{"compound": "LiGa", "space_group": "Fd-3m", "measured": "a = 6.2 Å (NaTl type)", "method": "GGA-PBEsol", "ρ [g cm⁻³]": 4.376, "mean nearest-neighbor separation [Å]": 2.664, "a-axis lattice constant [Å]": 6.151, "avg. NN distance at the Ga site (8 neighbors) [Å]": 2.664}
{"compound": "ZnSe", "system": "+1% uniaxial strain along [001]", "measured": "unstrained ZnSe (cubic, F-43m): density 5.266 g/cm³ (300 K)", "method": "GGA-PBEsol", "ρ [g cm⁻³]": 5.336, "mean nearest-neighbor separation [Å]": 2.444, "minimum first-shell distance around Zn [Å]": 2.444, "distance from Zn to its farthest first-shell neighbor [Å]": 2.444, "average strain perpendicular to the loading direction [%]": -0.369}
{"compound": "Cu", "system": "-2.4% biaxial strain in the (001) plane", "measured": "unstrained Cu (Fm-3m): density 8960 kg/m³ (at STP)", "method": "GGA-PBEsol", "ρ [g cm⁻³]": 9.478, "mean nearest-neighbor separation [Å]": 2.460, "minimum first-shell distance around Cu [Å]": 2.460, "distance from Cu to its farthest first-shell neighbor [Å]": 2.532, "out-of-plane strain normal to (001) [%]": 3.253}
{"compound": "wurtzite CdSe", "space_group": "P63mc", "measured": "density 5.74 g/cm³ (300 K), a = 4.3, c = 7.01 Å (wurtzite, 300 K)", "method": "GGA-PBEsol", "ρ [g cm⁻³]": 5.624, "mean nearest-neighbor separation [Å]": 2.636, "a-axis lattice constant [Å]": 4.308, "c [Å]": 7.031, "avg. NN distance at the Cd site (4 neighbors) [Å]": 2.638}
{"compound": "tetragonal Cu2AlGaSe4", "space_group": "I-4", "method": "GGA-PBEsol", "ρ [g cm⁻³]": 5.226, "mean nearest-neighbor separation [Å]": 2.397, "a-axis lattice constant [Å]": 5.570, "c [Å]": 11.05, "average distance between Ga and its 4 nearest neighbours [Å]": 2.432, "average distance between Al and its 4 nearest neighbours [Å]": 2.413}
{"compound": "cubic Li2CuGe", "space_group": "F-43m", "method": "GGA-PBEsol", "ρ [g cm⁻³]": 4.895, "mean nearest-neighbor separation [Å]": 2.547, "a-axis lattice constant [Å]": 5.883, "avg. NN distance at the Cu site (8 neighbors) [Å]": 2.547}
{"compound": "Zr2TaSbN4", "space_group": "P-6m2", "method": "GGA-PBEsol", "ρ [g cm⁻³]": 9.003, "mean nearest-neighbor separation [Å]": 2.237, "a-axis lattice constant [Å]": 3.110, "c [Å]": 11.92, "avg. NN distance at the Sb site (6 neighbors) [Å]": 2.695}
{"compound": "trigonal AuPd2In", "space_group": "P-3m1", "method": "GGA-PBEsol", "ρ [g cm⁻³]": 13.04, "mean nearest-neighbor separation [Å]": 2.740, "a-axis lattice constant [Å]": 2.994, "c [Å]": 8.606, "avg. NN distance at the Pd site (12 neighbors) [Å]": 2.877}
{"compound": "rhombohedral CdI2", "space_group": "R-3m", "measured": "CdI2 (α, hexagonal): density 5.67 g/cm³ (303 K)", "method": "PBE+D3(BJ)", "ρ [g cm⁻³]": 5.693, "mean nearest-neighbor separation [Å]": 2.998, "a-axis lattice constant [Å]": 4.242, "c [Å]": 20.56, "avg. NN distance at the I site (3 neighbors) [Å]": 2.998}
{"compound": "W2TaC3", "space_group": "P-6m2", "method": "GGA-PBEsol", "ρ [g cm⁻³]": 15.27, "mean nearest-neighbor separation [Å]": 2.193, "a-axis lattice constant [Å]": 2.934, "c [Å]": 8.529, "avg. NN distance at the Ta site (6 neighbors) [Å]": 2.256}
{"compound": "cubic K4Br3F", "space_group": "Pm-3m", "method": "GGA-PBEsol", "ρ [g cm⁻³]": 2.663, "mean nearest-neighbor separation [Å]": 3.186, "a-axis lattice constant [Å]": 6.373, "average distance between F and its 6 nearest neighbours [Å]": 3.186, "average distance between Br and its 6 nearest neighbours [Å]": 3.186}
{"compound": "gamma-TiCu", "space_group": "P4/nmm", "measured": "a = 3.11 Å (TiCu type (B11), Ti-rich side); TiCu (amorphous): density 6.25 g/cm³", "method": "GGA-PBEsol", "ρ [g cm⁻³]": 6.693, "mean nearest-neighbor separation [Å]": 2.565, "a-axis lattice constant [Å]": 3.079, "c [Å]": 5.832, "avg. NN distance at the Cu site (14 neighbors) [Å]": 2.762}
{"compound": "tetragonal TaW2", "space_group": "I4/mmm", "method": "GGA-PBEsol", "ρ [g cm⁻³]": 18.71, "mean nearest-neighbor separation [Å]": 2.743, "a-axis lattice constant [Å]": 3.184, "c [Å]": 9.604, "avg. NN distance at the Ta site (8 neighbors) [Å]": 2.782}
{"compound": "hexagonal Nb3ZrN4", "space_group": "P-6m2", "method": "GGA-PBEsol", "ρ [g cm⁻³]": 8.241, "mean nearest-neighbor separation [Å]": 2.196, "a-axis lattice constant [Å]": 2.999, "c [Å]": 11.02, "avg. NN distance at the Nb site (6 neighbors) [Å]": 2.198}
{"compound": "AuNi2Si", "space_group": "Fm-3m", "method": "r²SCAN", "ρ [g cm⁻³]": 11.34, "mean nearest-neighbor separation [Å]": 2.535, "a-axis lattice constant [Å]": 5.854, "avg. NN distance at the Au site (8 neighbors) [Å]": 2.535}
{"compound": "B2 LuHg", "measured": "a = 3.607 Å (CsCl type, 298 K)", "method": "GGA-PBEsol", "ρ [g cm⁻³]": 13.45, "mean nearest-neighbor separation [Å]": 3.111, "a-axis lattice constant [Å]": 3.592, "avg. NN distance at the Hg site (8 neighbors) [Å]": 3.111}
{"compound": "cubic Ag2PtCl6", "space_group": "Fm-3m", "method": "r²SCAN", "ρ [g cm⁻³]": 5.011, "mean nearest-neighbor separation [Å]": 2.531, "a-axis lattice constant [Å]": 9.385, "avg. NN distance at the Ag site (12 neighbors) [Å]": 3.318}
{"compound": "OsSe2", "space_group": "Pnnm", "method": "GGA-PBEsol", "ρ [g cm⁻³]": 10.55, "mean nearest-neighbor separation [Å]": 2.449, "a-axis lattice constant [Å]": 4.843, "cell length b [Å]": 5.957, "c [Å]": 3.800, "avg. NN distance at the Os site (6 neighbors) [Å]": 2.461}
{"compound": "rhombohedral MgGeSe3", "space_group": "R-3", "method": "GGA-PBEsol", "ρ [g cm⁻³]": 4.984, "mean nearest-neighbor separation [Å]": 2.566, "a-axis lattice constant [Å]": 6.552, "c [Å]": 17.95, "avg. NN distance at the Se site (4 neighbors) [Å]": 2.634}
{"compound": "hcp Ba", "measured": "Ba (bcc, Im-3m): density 3594 kg/m³", "method": "GGA-PBEsol", "ρ [g cm⁻³]": 3.939, "mean nearest-neighbor separation [Å]": 4.340, "a-axis lattice constant [Å]": 4.344, "c [Å]": 7.085, "shortest Ba–X distance (X any atom) [Å]": 4.340}
{"compound": "BaSrO2", "space_group": "P4/mmm", "method": "GGA-PBEsol", "ρ [g cm⁻³]": 5.637, "mean nearest-neighbor separation [Å]": 2.663, "average distance between Sr and its 6 nearest neighbours [Å]": 2.665, "average distance between Ba and its 6 nearest neighbours [Å]": 2.665}
{"compound": "ceria (CeO2)", "space_group": "Fm-3m", "system": "+2% biaxial strain in the (001) plane", "measured": "unstrained CeO2 (Fm-3m): density 7132 kg/m³ (296 K)", "method": "r²SCAN", "ρ [g cm⁻³]": 6.921, "mean nearest-neighbor separation [Å]": 2.376, "minimum first-shell distance around O [Å]": 2.376, "distance from O to its farthest first-shell neighbor [Å]": 2.376, "out-of-plane strain normal to (001) [%]": -1.115}
{"compound": "cubic Al3GaSb4", "space_group": "P-43m", "method": "GGA-PBEsol", "ρ [g cm⁻³]": 4.540, "mean nearest-neighbor separation [Å]": 2.661, "a-axis lattice constant [Å]": 6.155, "average distance between Ga and its 4 nearest neighbours [Å]": 2.657, "average distance between Al and its 4 nearest neighbours [Å]": 2.668}
{"compound": "hexagonal AlMoC2", "space_group": "P-6m2", "method": "GGA-PBEsol", "ρ [g cm⁻³]": 5.364, "mean nearest-neighbor separation [Å]": 2.010, "a-axis lattice constant [Å]": 3.481, "c [Å]": 4.334, "avg. NN distance at the Mo site (4 neighbors) [Å]": 2.049}